DFT results

With r2SCAN, we obtain for a Si dangling bond (backed by three Si, a centre of the Pb family) near the interface of SiO2 on Si0.75Ge0.25(110) strained to Si (0.7 Å into the Si0.75Ge0.25 from interface 2, total charge 0, reaction: Si• + H2O → Si-OH + H) (remark: one path at one site in one model; the bonds that change differ from those named; the released atom ends up bonded, not free; the products have a lower arrangement; not checked against measurements) an E_FS relative to neutral DB + H₂O(g) of 0.41 eV.
Calculations on Si dangling bond back-bonded to two Si and one O near the HfO₂/Si(001) interface (0.6 Å into the Si from interface 2, the lower (001) face of Si against HfO2, total charge 0, reaction: Si• + H2O → Si-OH + H) with HSE06 (remark: one path at one site in one model; the released atom ends up bonded, not free; an end point may not be fully relaxed; not checked against measurements) yield an E_FS relative to neutral DB + H₂O(g) of -0.63 eV.